rhombohedral AgZnF3 [#167], electron carriers | HSE06 with spin–orbit coupling | Seebeck coefficient at 600 K and a carrier concentration of 1e+18 cm⁻³ -478 uV/K | Seebeck coefficient at 600 K and a carrier concentration of 1e+19 cm⁻³ -283 uV/K | Seebeck coefficient at 600 K and a carrier concentration of 1e+20 cm⁻³ -113 uV/K
triclinic C2H10N2Nd2O16S4 [#2] | r²SCAN and r²SCAN+rVV10 | static relative permittivity 7.0
AgFe2GaTe4 [I-42m] | r²SCAN+rVV10 | average self-force constant of Ag 60 N/m | average self-force constant of Fe 104 N/m | average self-force constant of Ga 124 N/m | average self-force constant of Te 119 N/m
InSb2Se [C2/m], holes | r²SCAN with spin–orbit coupling (remark: The undoped crystal's own electrons and holes change the coefficient by 10 μV/K or more up to 10¹⁹ per cm³ at 300 K, up to 10²⁰ at 600 K and up to 10²⁰ at 900 K, and the second set's often at heavier doping and lower temperature too. Those values hang on the overlap, and on giving electrons and holes the same relaxation time. r2SCAN can close a real gap. HSE06 gives these bands a gap of 0.17 eV) | Seebeck coefficient at 600 K and a carrier concentration of 1e+18 cm⁻³ 20 uV/K | Seebeck coefficient at 600 K and a carrier concentration of 1e+19 cm⁻³ 44 uV/K | Seebeck coefficient at 600 K and a carrier concentration of 1e+20 cm⁻³ 125 uV/K | Seebeck coefficient at 600 K and a carrier concentration of 1e+21 cm⁻³ 34 uV/K